According to RPBE + transition-state theory with r²SCAN vibrations, YSi in Cmcm (stoichiometric crystal) (remark: the same calculation in r2SCAN missed its lab check on diffusion in compounds; a lower path may exist) has a diffusion activation energy Q of Y along [010] for net transport, not tracer diffusion, at 300 °C of 4.39 eV, a log10 of the mass-transport (non-tracer) diffusion coefficient of Y along the b axis in cm²/s at 100 °C of -58.8, a log10 of the mass-transport (non-tracer) diffusion coefficient of Y along the b axis in cm²/s at 300 °C of -38.1 and a log10 of the mass-transport (non-tracer) diffusion coefficient of Y along the b axis in cm²/s at 400 °C of -32.3.
At the RPBE + transition-state theory with r²SCAN vibrations level, Al3Y in P6_3/mmc, no. 194 (stoichiometric composition) (remark: the same calculation in r2SCAN missed its lab check on diffusion in compounds; a lower path may exist) shows an in-plane (basal) diffusion activation energy Q of Y at 300 °C (net atomic transport, not tracer) of 4.89 eV, a base-10 logarithm of the in-plane (basal) diffusion coefficient of Y for net transport rather than tracer motion, in cm²/s, at 100 °C of -63.7, a base-10 logarithm of the in-plane (basal) diffusion coefficient of Y for net transport rather than tracer motion, in cm²/s, at 300 °C of -40.7 and a base-10 logarithm of the in-plane (basal) diffusion coefficient of Y for net transport rather than tracer motion, in cm²/s, at 400 °C of -34.3.